- Ba2SiSe4 (P21/m): r2SCAN bulk modulus 28 GPa
- La3S4 (I-43d): r2SCAN bulk modulus 79 GPa [experiment: bulk modulus = 74 GPa]
- LaEr2Si4 (Immm): r2SCAN bulk modulus 96 GPa
- TaV<sub>2</sub>W<sub>2</sub>Si<sub>10</sub> (I4/mmm, No. 139): r2SCAN bulk modulus 206 GPa
- Pd<sub>5</sub>InAs (P4/mmm, No. 123): r2SCAN bulk modulus 160 GPa
- V2AlB6 (P6/mmm): r2SCAN bulk modulus 237 GPa
- LiSn4S8 (R-3m): r2SCAN+rVV10 bulk modulus 35 GPa
- RbHg<sub>2</sub>In<sub>4</sub> (Cmmm, No. 65): r2SCAN+rVV10 bulk modulus 34 GPa
- Nd<sub>2</sub>InNbO<sub>7</sub> (Imma, No. 74): r2SCAN+rVV10 bulk modulus 177 GPa
- CsCeCuS<sub>3</sub> (Cmcm, No. 63): r2SCAN+rVV10 bulk modulus 37 GPa
- Sr<sub>3</sub>LaSi<sub>8</sub> (P-4m2, No. 115): r2SCAN bulk modulus 64 GPa
- Pd8AuTe2 (C2/m): r2SCAN bulk modulus 118 GPa